the vapor-phase ligand metathesis of GaH(C2H5)2 with AlH3 giving GaH2(C2H5) and AlH2(C2H5) was studied in collision-limit rate theory on ωB97M-V//ωB97X-D3(BJ) (remark: not checked against measurements; no saddle was found, and the real rate may be far lower), where its base-10 logarithm of an upper limit to the limiting high-pressure rate constant k∞ in cm³ molecule⁻¹ s⁻¹ at 100 °C equals -9.4, its base-10 logarithm of an upper limit to the limiting high-pressure rate constant k∞ in cm³ molecule⁻¹ s⁻¹ at 200 °C equals -9.3, its base-10 logarithm of an upper limit to the limiting high-pressure rate constant k∞ in cm³ molecule⁻¹ s⁻¹ at 300 °C equals -9.3 and its base-10 logarithm of an upper limit to the limiting high-pressure rate constant k∞ in cm³ molecule⁻¹ s⁻¹ at 400 °C equals -9.2.
The band of the bend of OH bonded to Si (mixed with the Si-O stretch of OH bonded to Si; motion of the slab's own bonds; the higher in wavenumber of 2 such; 2 modes per cell) at the reacting site before the step O-SiMe3* + SiCl4 → O-SiCl3* + SiMe3Cl (earlier: SiMe3(NMe2) binds at O-H and loses NMe2 as HNMe2) on α-cristobalite SiO2(101) with a single-silanol density of 4.9 nm⁻² (cell covering 1.6 square nanometres) was studied in HSE06-D3(BJ) (remark: not checked against measurements), where its IR intensity per cell from the dynamic dipole normal to the surface equals 17 km/mol.
Sc incorporated on the Si sublattice (Sc_Si) in β-Si3N4 (charge 0, spin 1/2, about Cs symmetry, nucleus: Si with 4 N at 1.66 to 1.77 Å, 3.61 Å from the atom with the most spin, mean of 2 alike) was studied in hybrid DFT (HSE06) (remark: the isotropic part lacks core polarization), where its weakest principal silicon-29 hyperfine coupling equals 3.34 MHz, its ²⁹Si principal hyperfine coupling constant (intermediate in magnitude) equals 4.07 MHz and its largest-magnitude principal component of A(²⁹Si) equals 4.36 MHz.
Within DFT (r2SCAN), ZnSe:N (F-43m, N_N = 3.4×10²⁰ cm⁻³, 1.56% of Se sites) (periodically repeated neutral dopants, lattice constants fixed at the undoped r2SCAN values, no SOC) (remark: the same calculation in HSE06 missed its lab check) is found to have an upward shift of the absorption onset energy of 0.107 eV, an optical (conductivity) effective mass of holes of 0.707 m_0 and a bare plasma frequency ωp of 0.818 eV.
Within TASK, N substituting for O, with H added, near the a-Al2O3/a-InGaZnO4 interface (2.7 Å deep in a-InGaZnO4, measured from interface 2) (remark: one site in one model; one charge is only metastable; the glass itself may hold the carrier; the passivant doesn't stay bonded at the defect; includes a wider rearrangement of the stack; an unsure charge correction; its depth differs with its charge; the same calculation in HSE06 missed its lab check) is found to have a (+4/+3) charge transition level above the VBM of amorphous InGaZnO4 of -0.03 eV.
Within r²SCAN on r²SCAN+rVV10 geometries, the adsorbed product of the step O-H* + SiH(NMe2)3 → O-SiH(NMe2)2* + HNMe2 on surface-hydroxylated (0001) α-Al2O3 (areal density of bridging OH = 15.3 nm⁻²) (surface coverage 0.73 nm⁻²) (remark: the product may have lower forms) is found to have an adsorbate-induced VL shift vs. the surface before adsorption of 0.06 eV.
Within hybrid DFT (HSE06), oxygen-vacancy–nitrogen complex near the interface of an amorphous ZrO2 film on amorphous SiO2 (1.2 Å deep in a-ZrO2, measured from interface 1) (remark: one site in one model; the defect moves or rebonds away from this site; this method missed its lab check) is found to have a Fermi-contact term A_iso for N-14, atom of highest spin density, q = +2 of 24.9 MHz.
Within RPBE on r²SCAN geometries, Hf at an W site in a-W64B20N16 (averaged over the different sites) (remark: not checked against measurements; a learned potential made the glass) is found to have a substitution energy with bulk Hf and bulk W as reference states of -0.48 eV.
Within TASK on r²SCAN+rVV10 geometries, 2H-MoTe2 (P63/mmc) with N on 6.25% of the Te sites (1.6×10²¹ cm⁻³) (bulk layered crystal, periodic array of neutral dopants, at the undoped r2SCAN+rVV10 lattice, no spin-orbit coupling) (remark: not checked against measurements) is found to have a VBM shift upon doping, with host-core alignment of -0.299 eV, a fraction of spectral weight preserved at the valence band edge of 64 %, a N share of the VB edge of 1.7 %, a dopant-induced CB edge shift (host-core reference) of 0.166 eV, an unfolded weight at the conduction band edge Ec of 74 % and a fraction of the conduction band edge state on nitrogen of 0.4 %.
Within r²SCAN with a full core hole, an O atom (neighbours Ga at 1.87 Å (which has 5 O), Ga at 1.89 Å (4 O), Zn at 2.00 Å (4 O), In at 2.24 Å (6 O)) in a-InGaZnO4 model prepared by cooling at 3 K/ps (defect-free quenched configuration #8, spectral broadening 1 eV, measured ZnO peak used as the energy calibration standard) (remark: not checked against measurements; a learned potential made the glass) is found to have an O K-edge absorption cross section at the 1st of 2 peaks of 1.45 Mb and a σ_abs at O K-edge peak 2 of 2 of 0.49 Mb.
Within DFT (r2SCAN), an O atom (bonded to 2 In and 2 Zn; 2.57 Å from the defect) at an O vacancy holding one H (charge -1; as H on metal; the missing O was bonded to 1 In and 3 Zn; nearest metals In at 1.7 Å, Zn at 1.9 Å, Zn at 2.0 Å, Zn at 2.2 Å and Zn at 3.1 Å) in amorphous In-Zn-O with In:Zn = 1:3 (remark: such values missed their lab check; a learned potential made the glass; it may ionize in a larger cell; metals trap two of the electrons, and in HSE06 such forms are almost never as stable as charge +1) is found to have a ¹⁷O QCC (C_Q) of 2.95 MHz and an asymmetry parameter η of the electric field gradient tensor of 0.40.
gaseous ZrCl3(hfac) (name: trichloro(hexafluoroacetylacetonato)zirconium) was studied in binary-encounter-Bethe (BEB) theory on Hartree-Fock orbitals with an ωB97M-V threshold (remark: not checked against measurements), where its total cross section for ionization by electron impact at 100 eV equals 25.9 Å², its total cross section for ionization by electron impact at 200 eV equals 22.4 Å², its total cross section for ionization by electron impact at 500 eV equals 14.1 Å² and its total cross section for ionization by electron impact at 1000 eV equals 8.83 Å².
An O atom (bonded to 4 Zn; 3.51 Å from the defect) at an O vacancy (charge +2; the missing O was bonded to 2 Ga and 1 Zn; nearest metals Zn at 2.8 Å, Ga at 2.9 Å, Ga at 3.0 Å, Zn at 3.0 Å and Ga at 3.3 Å) in amorphous Ga-Zn-O with Ga:Zn = 1:2 was studied in DFT (r2SCAN) (remark: such values missed their lab check; a learned potential made the glass; includes a lasting rearrangement of the glass; the sign means little, as η is near 1), where its ¹⁷O QCC (C_Q) equals 2.59 MHz and its asymmetry parameter η of the electric field gradient tensor equals 0.97.
a single Co atom adsorbed on a pseudomorphic Ag bilayer on Ru(0001) was studied in RPBE (remark: not checked against measurements; a lower site was missed; the search for paths was incomplete; a lower site may have been missed; the adatom is metastable, as it's lower once it enters or rearranges the surface; it may sink or react before it hops; the adatom is partly embedded, or the surface buckles under it; the added element's arrangement is assumed), where its activation energy for adatom hopping along the easiest direction equals 0.165 eV.
hydroxylated anatase TiO2(001) with 4.7 terminal OH/nm² after adsorption of 4.7 HF/nm² (simulation cell with a 1.28 nm² cross-section parallel to the surface) was studied in r²SCAN+rVV10 (remark: a rebuilt layer, which a real surface needn't reach), where its broken backbonds per supercell equals 2.
Within LAK on r²SCAN geometries, an O atom (bonded to 1 In, 1 Ga and 1 Zn; 3.00 Å from the defect) at an O vacancy holding one H (charge +1; as H on metal; the missing O was bonded to 1 In, 1 Ga and 2 Zn; nearest metals Ga at 1.8 Å, Zn at 2.0 Å, In at 2.5 Å, Zn at 2.6 Å and Ga at 3.2 Å) in amorphous multicomponent oxide with In, Ga and Zn cations in a mole ratio of 1:1:4 (remark: such values missed their lab check; a learned potential made the glass; the sign means little, as η is near 1) is found to have a ¹⁷O QCC (C_Q) of 4.22 MHz.
SiH4 adsorbed on Ir(111) precovered with 2.5 Me-amd per nm² (1.61 nm² cell, Me-amd: N,N'-dimethylacetamidinate) was studied in optB88-vdW//rev-vdW-DF2 (remark: the same calculation in rev-vdW-DF2 missed its lab check on clean surfaces; a pose with a barely broken bond is lower; an adsorbed state may be short-lived; only a state on top of the layer, and a chemisorbed one may have been missed; it may split as it lands), where its binding energy to the surface (negative if bound) equals -0.37 eV.
A C atom (bonded to 3 H and Pt; C-Pt 2.06 Å; one of 2 alike) of intact adsorbed Pt(MeCp)Me3 on bare GaAs(110) surface (surface coverage 0.74 nm⁻²) was studied in HSE06 ΔSCF on r²SCAN+rVV10 geometries (remark: its lab check passed, but had no case like this; partly dissociated, with a bond stretched by over 18%; a charge-transfer final state, so the main line may lie higher), where its EB(C 1s) (adsorbate-free surface E_vac = 0, calibrated to one experimental line) equals 288.43 eV.
The etch step (*Ge)2(*GeCl)SiCl + Cl2(g) → (*Ge)2SiCl2 + *GeCl2 (Cl2 breaking the Si-Ge dimer bond) on Si0.5Ge0.5(100)(2×1) with two Cl per dimer (one on each atom) (reacting Si: initial d(Si-Cl) = 2.04 Å, d(Si-Ge) = 2.38, 2.39, 2.46 Å, 2.46 Å bond broken, 1.22 nm² supercell) was studied in r²SCAN+rVV10 (remark: its k-points omit Γ, so the gap may be too wide; one random arrangement of the alloy), where its highest occupied level of the slab relative to the vacuum level before reaction equals -6.30 eV, its slab LUMO energy vs. vacuum before the reaction step equals -4.82 eV, its highest occupied energy level of the slab relative to vacuum after the reaction step and removal of any gaseous product equals -6.29 eV and its vacuum-aligned lowest unoccupied level of the product slab, free of gaseous products equals -4.81 eV.
The reaction In-O + NH3 → In-NH2 + H-O of one molecule with one In-O bond in amorphous In2O3 (at one 2.15 Å bond picked as typical, with the attacked In bonded to 5 O, and the leaving O to 4 In at angles of 99°, 102° and 107° to the bond, at the transition state) was studied in r²SCAN+rVV10 (remark: a learned potential made the glass; other bonds change too; the attacked bond doesn't fully break), where its separation between the In under attack and the departing O equals 2.06 Å, its d(In–N) between the attacked atom and the N from the molecule equals 3.13 Å, its distance d(N–H) between the molecule's N and the H being transferred equals 1.18 Å and its O(leaving)–H(transferred) distance equals 1.23 Å.
Within LAK on r²SCAN geometries, In2O3:I (Ia-3, [I] = 4.8×10²⁰ cm⁻³, 1.04% of O sites) (periodically repeated neutral dopants, lattice constants fixed at the undoped r2SCAN values, no SOC) (remark: the same calculation in HSE06 missed its lab check) is found to have a theoretical band gap change of the undoped host at the same electron concentration in a jellium background of -0.002 eV, a blue shift of the absorption edge of the undoped host at the same electron concentration in jellium of 0.820 eV, a conductivity effective mass of the undoped host with an equal electron concentration in jellium of 0.334 m_0 and an unscreened ħω_p (undoped host, same electron count, jellium background) of 1.40 eV.
a S_Co substitutional defect at the Σ5 (310)[001] symmetric tilt GB in CoSi2 (fluorite) (solute on the Co site 0.2 Å away from the interface plane, boundary area of 0.89 nm² per solute atom) was studied in DFT (r2SCAN) (remark: not checked against measurements; the solute has traded sites with a host atom; the solute relaxes over 1 Å off that site), where its impurity segregation energy with respect to a substitutional lattice site in bulk CoSi2 (negative if bound) equals -0.72 eV.
Within hybrid DFT (HSE06), Br incorporated on the Sb sublattice (Br_Sb) in ordered AlSb0.75As0.25 [P-43m] (ordered compound, μi set to the pure elements) (remark: not checked against measurements) is found to have a ΔHf (EF = E_VBM + Eg/2) of 0.97 eV, a lowest-formation-energy charge state at midgap of 2 e, a formation energy (charge +2, Fermi level at VBM) of -0.45 eV and a formation energy (charge 0, Fermi level at VBM) of 1.36 eV.
The Sr-Sn pair (Sr_Hf–Sn_Hf) in monoclinic HfO2 (charge -1, spin 1/2, about C1 symmetry, nucleus: Hf with 7 O at 2.03 to 2.29 Å, 2.14 Å from the atom with the most spin) was studied in PBEsol on HSE06 geometries (remark: this charge is never the stable one), where its Voronoi atomic spin population ρ equals 0.002 electrons.
Within r²SCAN+rVV10, MoS2 [P63/mmc] (2H polytype, pure shear stress on the (0001) plane in the [1-100] direction) is found to have a gap between the layers (at 0% shear strain) of 3.103 Å, a gap between the layers (at 1.4% shear strain) of 3.104 Å, a gap between the layers (at 2.4% shear strain) of 3.111 Å, a gap between the layers (at 3% shear strain) of 3.116 Å, a gap between the layers (at 3.5% shear strain) of 3.118 Å and a gap between the layers (at 4.4% shear strain) of 3.134 Å.
Within DFT (r2SCAN), polar orthorhombic (Pca21) HfO2 with La on 6.25% of the cation sites and compensating vacancies on 1.56% of the O sites (polar-phase (111) in-plane lattice, ε∥ = +1%, this phase in its lowest-energy epitaxial orientation, single quasirandom Hf30La2O63 supercell) (remark: not checked against measurements) is found to have an energy relative to the polar o-phase (Pca2_1) film of 0.0 meV per formula unit.
Within HSE06-D3(BJ)//r²SCAN+rVV10, the reaction PH3(g) → PH2* + H* (dissociative adsorption; PH2 goes to the Ga atom and H to the N atom) at two bonded surface atoms (bare Ga and bare N) on adsorbate-free GaAs(110) (cell cross-section 1.35 nm² parallel to the surface) (remark: not checked against measurements) is found to have a ΔE_ads before reaction (negative if bound) of -0.95 eV, an E(product) − E(separated reactants) of -1.80 eV and a reaction energy at the most stable site found, from separated reactants to product of -2.19 eV.
Within ωB97M-V/SMD//B3LYP-D4, the Si etch reaction in which HF2⁻(aq) accompanied by NH4⁺(aq) cleaves the Si-Si bond of the model cluster SiF3-SiH3 (associative reaction path, 1 M etchant as a preformed complex, 3 added explicit waters) (remark: this method missed its lab check) is found to have a Gibbs energy of activation at 25 °C taken as the largest increase from the reactants or any preceding minimum of 58.0 kJ/mol and a log10 of the reaction rate per bond in 1/s from the Eyring equation at 25 °C with the preassociated etchant complex at 1 M of 2.6.
An In atom (bonded to 5 O and 1 H; to 5 O without the defect; 2.02 Å from the defect) at interstitial H (charge -1; as H on metal; nearest metals In at 1.9 Å, In at 2.0 Å, In at 2.7 Å, In at 2.9 Å and In at 3.5 Å) in amorphous In-Ga-Zn oxide (In:Ga:Zn = 4:1:1) was studied in DFT (r2SCAN) (remark: not checked against measurements; a learned potential made the glass; usually not the lowest form at this charge; without the cell's charged background, about 0.2 eV higher per unit of positive charge; with the core hole its sign may differ), where its initial-state In 1s core-level binding energy shift relative to the In average in the defect-free film equals 0.07 eV and its In 1s binding energy shift in the initial-state approximation, relative to the same atom without the defect equals 0.17 eV.
The etch step (*NH)2(*O)SiF + HF(g) → (*NH)(*O)SiF2 + *NH2 (HF breaking the Si-N back bond, with a neighbouring group of the surface as the proton's relay) on amorphous Si2N2O with 1.7 NH2, 3.4 OH and 3.4 NH per nm² (at a site where one Si atom starts bonded to F at 1.59, O at 1.64, N at 1.69, N at 1.71 Å, 1.18 nm² cell) was studied in r²SCAN+rVV10 (remark: this method missed its lab check on barriers; its edge-sharing tetrahedra may be unusually reactive; one patch of a glass that a learned potential made; one site of one small amorphous model; the surface is metastable, as it has a lower form), where its activation energy from the adsorbed state equals 1.24 eV, its ETS − E_separated reactants equals 0.26 eV, its reverse barrier equals 1.61 eV and its max_(i<j) (Ej − Ei) along the reaction path equals 1.24 eV.
the (000-1) face of 4H-SiC with one H on each top C atom, after adsorbing 6.1 H atoms per nm² (simulation cell with a 0.98 nm² cross-section parallel to the surface) was studied in r²SCAN+rVV10 (remark: a rebuilt layer, which a real surface needn't reach; from a provisional projection; on the hexagonally stacked one of this polytype's two terraces), where its H-Si ICOHP (avg.), added H attached to 1 Si equals -6.11 eV and its ICOBI-derived mean bond order of H–Si bonds formed by added H having 1 Si in the first coordination shell equals 0.95.
Within hybrid DFT (HSE06), Al on Zr's site next to W on Hf's site in HfZrO4 [Pc] (polar orthorhombic phase, Hf and Zr in alternate (001) planes, charge -3, spin 1, about C1 symmetry, nucleus: O with 1 Al at 1.83 Å, 1 W at 2.09 Å and 1 Zr at 2.12 Å, 2.09 Å from the atom with the most spin) (remark: the sign means little, as η is near 1) is found to have a nuclear quadrupole coupling constant of ¹⁷O of 2.99 MHz and a ηQ of 0.95.